First-principles data

BrHSZr [Cm, monoclinic] | LDA | cell volume per atom: 16.8 Å³ per atom
IrPZr [F$\bar{4}$3m, cubic] | r2SCAN | hole eff. mass (directional harmonic avg.): 0.285 mₑ | G$_{VRH}$: 63.55 GPa | VRH-averaged elastic modulus E: 170.7 GPa | elastic tensor component C$_{11}$: 253.7 GPa | elastic tensor component C$_{12}$: 144.5 GPa
Rb4HCl2Br [P2/m], -1% uniaxial strain along [100] | HSE06 | frequency of the lowest Γ-point optical mode (negative values denote imaginary frequencies): 36.02 cm⁻¹
TaNb2Si3C6 [P3m1] | r2SCAN | E$_{form}$: -0.05 eV atom⁻¹
In$_2$O$_6$Zn$_3$ [R3m, rhombohedral], +3% biaxial strain in the (0001) plane | PET-OMAD-S (machine-learned potential) | frequency of the lowest Γ-point optical mode (negative values denote imaginary frequencies): 54.79 cm⁻¹
Pb2BiNbO6 [R3] | r2SCAN+rVV10 | E$_{form}$: -1.85 eV atom⁻¹
NTiW [P31m, trigonal] | r2SCAN | cell volume per atom: 12.0 Å³ per atom
AlCuNiZr [F$\bar{4}$3m, cubic] | LDA | cell volume per atom: 13.8 Å³ per atom